DFT results

We ran LDA on the (100) surface of MgZr2As2 (P4/mbm) (14.6 Å film) and found that its calculated electronic band gap is 0.00 eV.

We ran HISS on Ag1 Cl3 Mg1 (P2₁/m) and found that its calculated electronic band gap is 5.05 eV.

We ran PBEsol+U on HfTi2ZrO8 (I-4) and found that its calculated electronic band gap is 3.46 eV.

When Ge1 Ir1 La1 N1 (P4/nmm) is calculated with HSE06, the calculated electronic band gap is 0.00 eV.

We ran sX-LDA on Ga1 N2 Sc1(10-10) surface (R-3m) (5.4 Å slab) and found that its calculated electronic band gap is 1.48 eV.

We ran r2SCAN+rVV10 on Al3 Co3 Li3 Nb1 Ta2 (Imm2) and found that its calculated electronic band gap is 0.96 eV.

When Al1 Co8 In5 Mn2 (P2/m) is calculated with HSE06, the calculated electronic band gap is 0.00 eV.

We ran HSE06 on Al1 Ga3 P1 Sb3(11-20) surface (P3m1) (4.2 Å slab) and found that its calculated electronic band gap is 2.13 eV.

We ran HSE06 on Ag4 Ba3 Sn2(1 1 0) surface (C2/m) (8.9 Å slab) and found that its calculated electronic band gap is 0.00 eV.

When the (110) surface of CaIr2Sn2 (P4/nmm) (4.4 Å film) is calculated with HISS+SOC, the calculated electronic band gap is 0.00 eV.

When Ga1 Ni1 Pd1 Sc1(1 1 0) surface (F-43m) (10.9 Å slab) is calculated with HSE06, the calculated electronic band gap is 0.00 eV.

When Cd3 Cl2 O2(0 0 1) surface (P2₁/c) (11.9 Å slab) is calculated with PBEsol, the calculated electronic band gap is 1.52 eV.